When LiBiHf2O6 in I-42m, No. 121 is calculated with MACE-MPA-0 (machine-learned potential), the volume is 13 Å³ per atom.